formula	symmetry	system	method	remark	result
GaIn5Sb3As3	Cm	-	optB88-vdW	-	V/N 32.3 Å³/atom
SnGe13	Cm	-1% biaxial strain in the (010) plane	SevenNet-l3i5 (machine-learned potential)	-	E_strain 1.440 meV/atom; mean biaxial stress (tension positive) -0.947 GPa
W3CrO12	Pmm2	on the lattice of W3MoO12	GGA-PBE	doubtful	⟨dNN⟩ 1.804 Å; ⟨d⟩ from the Cr site to its 5 NNs 1.788 Å
TiZrMg2O6	P4/mmm	-	GGA-PBEsol	-	electron band mass 0.28 mₑ